Simulation summary

* VTaN2 (P-6, no. 174): DFT-r2SCAN formation enthalpy -1.28 eV atom⁻¹
* Ni2CuAl3 (Imma, no. 74): DFT (LDA) (remark: doubtful: it includes the strain energy of another functional's geometry) formation enthalpy -0.44 eV atom⁻¹
* Cu2LuLaO2Te2 (P4mm, no. 99): MACE-MPA-0 (machine-learned potential) formation enthalpy -1.90 eV atom⁻¹
* Li2PtIn (F-43m): DFT (LDA) formation enthalpy -0.59 eV atom⁻¹
* MgBa4Te5 (R-3m, no. 166): optB88-vdW (remark: doubtful: it includes the strain energy of another functional's geometry) formation enthalpy -1.65 eV atom⁻¹
* MoTi3Si2 (Fmm2, no. 42): DFT (LDA) (remark: doubtful: it includes the strain energy of another functional's geometry) formation enthalpy -0.67 eV atom⁻¹
* HfNbSi2O7 (C2): DFT-HSE06 formation enthalpy -2.70 eV atom⁻¹
* ordered Zr0.25Ti0.75F2 (R3m, no. 160): r²SCAN+rVV10 (remark: doubtful: it includes the strain energy of another functional's geometry) formation enthalpy -3.16 eV atom⁻¹
* Bi3Y3La3Te2Se (Cm, no. 8): PET-MAD-S 1.6 (machine-learned potential) formation enthalpy -1.55 eV atom⁻¹
* LiHfRhSi (F-43m): PET-OMAD-S (machine-learned potential) formation enthalpy -0.77 eV atom⁻¹
* AlNb2C (R3m, no. 160): DFT-r2SCAN formation enthalpy -0.62 eV atom⁻¹
* Al2S2Se (Cc, no. 9): DFT-PBEsol formation enthalpy -0.97 eV atom⁻¹
* Cu2AgNi (I-4m2, no. 119): DFT-r2SCAN formation enthalpy 0.17 eV atom⁻¹
* WHfO4 (Imm2): DFT-HSE06 formation enthalpy -2.30 eV atom⁻¹
* ordered Ca3Si0.5Ge0.5O (Fm-3m, no. 225): SevenNet-l3i5 (machine-learned potential) formation enthalpy -1.52 eV atom⁻¹
* InScSb2Se6 (Pm, no. 6): r²SCAN+D3(BJ) formation enthalpy -0.80 eV atom⁻¹
* Mg6SSe5 (C2/m): DFT (LDA) formation enthalpy -1.26 eV atom⁻¹
* Al3PAsSb (C2221): PET-OMAD-S (machine-learned potential) formation enthalpy -0.35 eV atom⁻¹
* IrV7 (I4/mmm, no. 139): SG4 formation enthalpy -0.28 eV atom⁻¹
* AlCuNb (P6_3/mmc, no. 194): DFT-PBEsol formation enthalpy -0.18 eV atom⁻¹
* MgZn4Te5 (I-4m2): PET-MAD-S 1.6 (machine-learned potential) formation enthalpy -0.69 eV atom⁻¹
* Mo3TiSi2C6 (P3m1, no. 156): DFT-HSE06 formation enthalpy 0.25 eV atom⁻¹
* Ir2MoTa (I-4m2, no. 119): optB88-vdW (remark: doubtful: it includes the strain energy of another functional's geometry) formation enthalpy -0.36 eV atom⁻¹
* Cd6S5Se (P31m): SevenNet-0 (machine-learned potential) formation enthalpy -0.64 eV atom⁻¹